DFT results

Si3 Sn5 in P3m1, +1.5% biaxial (0001) strain at constant perpendicular cell length / PBEsol / mean nearest-neighbour (NN) spacing 2.606 Å / minimum first-shell coordination distance d_min of Sn 2.622 Å / distance from Sn to its farthest first-shell neighbor 2.843 Å
Y2TaAsO8 in Cm, on the lattice of Y2TaPO8 / HSEsol / computed Eg 4.54 eV
In1 N3 Sc2 in P-3m1 / PBE / lowest zone-centre optic mode frequency (negative when imaginary) 114.5 1/cm
Ba2 In1 O6 Ta1 in P4/mmm / PBE / lowest zone-centre optic mode frequency (negative when imaginary) -151.4 1/cm / mean clamped-ion dielectric constant 4.901 / polarization-averaged long-wavelength refractive index 2.214
Ba2LaTaO6 in R-3, +4.5% biaxial strain in the (0001) plane, other dimensions held / PBE / mean nearest-neighbour (NN) spacing 2.266 Å / minimum first-shell coordination distance d_min of Ta 2.052 Å / distance from Ta to its farthest first-shell neighbor 2.052 Å
Cd2 Cr1 Fe1 Pt2 in R3m / PET-OMat-S (machine-learned potential) (remark: not the ground state) / ΔEf 0.24 eV/atom
Mg2SnSiO6 in R3, +3.6% uniaxial strain along [0001], other dimensions held / HSEsol / computed Eg 4.88 eV
Al3 In1 O6 in R32, (0001)-plane biaxial strain: +2% / PBEsol / computed Eg 3.39 eV
Hg4 S2 Se1 Te1 in R3m / PET-OMAD-S (machine-learned potential) (remark: without LO-TO splitting) / highest optical phonon frequency at Γ 273 1/cm
Al1 Co1 Pt2 in R3m / PET-OMat-S (machine-learned potential) / lowest zone-centre optic mode frequency (negative when imaginary) 55.56 1/cm
YSc2AlN4 in Cm, +0.75% biaxial strain in the (100) plane / LDA (remark: doubtful: the gap is so narrow that the bands may be inverted) / effective mass of electrons 0.26 m_e
ZrTa7C8 in I4/mmm, -2.4% biaxial strain in the (001) plane / PBEsol (remark: doubtful) / D(E) averaged from about 0.4 eV below to about 0.4 eV above EF 0.287 states/eV per atom
cubic ZnS / PBEsol / Hill shear modulus 34.58 GPa / isotropic Young's modulus in the Voigt–Reuss–Hill (VRH) scheme 90.43 GPa / elastic tensor component C11 106.5 GPa / elastic tensor component C12 64.21 GPa / elastic tensor component C44 48.11 GPa; vs lab value: shear modulus = 31.2 GPa (β), Young's modulus = 75 GPa (zincblende), C11 = 104.6 GPa (cubic, 293 K), C12 = 65 GPa (sphalerite, single crystal, 298 K), C44 = 43.6 GPa (sphalerite, single crystal, 298 K)
Hf3 N4 Zr1 in Imm2, +2% [010] uniaxial strain / LDA (VWN) / D(E) averaged from about 0.2 eV below to about 0.2 eV above EF 0.275 states/eV per atom
chalcopyrite MgSiAs2 / r²SCAN / elastic tensor component C33 77.65 GPa / elastic tensor component C44 47.83 GPa / isotropic Poisson ratio (VRH) 0.289 / polycrystalline longitudinal sound velocity 5.530 km/s / isotropic aggregate VS 3.014 km/s / Debye temperature (elastic) 350.0 K
Ba3 Gd1 O6 Rh1 in R-3c / PBE+U / maximum local spin moment 6.840 μB
GeC in Imm2 / PET-OMat-S (machine-learned potential) (remark: doubtful: it includes the strain energy of another functional's geometry) / ΔEf 0.75 eV/atom
Co1 Si1 Ti1 in P-62m, -2% [1-100] uniaxial strain / PBE / D(E) averaged from about 0.2 eV below to about 0.2 eV above EF 0.711 states/eV per atom / strain energy per atom 4.034 meV/atom / uniaxial stress (tension positive) -4.976 GPa
baddeleyite-type HfO2, +3% biaxial (001) strain at constant perpendicular cell length / PBEsol (remark: doubtful) / directionally averaged hole effective mass (harmonic mean) 2.292 m_e / strain energy per atom 32.05 meV/atom
CdHgZn2Se4 in P3m1 / PET-OMAD-S (machine-learned potential) / lowest zone-centre optic mode frequency (negative when imaginary) 23.22 1/cm
ZnSnO3 in R3m, +2.4% biaxial strain in the (0001) plane / LDA / volume per atom 11.5 Å³ per atom
Pb1 S2 Sn1 in P4/nmm / PET-OMAD-S (machine-learned potential) / lowest zone-centre optic mode frequency (negative when imaginary) -39.88 1/cm
Bi2 S1 Te2, sheet / PBEsol / effective mass of electrons 0.10 m_e
Bi1 Nb1 O10 Ta2 in Pm / r²SCAN / volume per atom 14.4 Å³ per atom